DFT results

Q: What does DD-PBE0 on HSE06 geometries give for Be on Si's site next to Mg on Si's site in 4H-SiC (P63mc) (4H polytype, charge 0, spin 1, on the hexagonal site of Si and the hexagonal site of Si, about C1 symmetry) (remark: such values missed their lab check; may be spin-contaminated; not corrected for spin contamination)?
A: The spin-spin dipolar zero-field splitting parameter D is 1472 MHz and the spin-spin ZFS parameter abs(E$_{SS}$) is 217 MHz.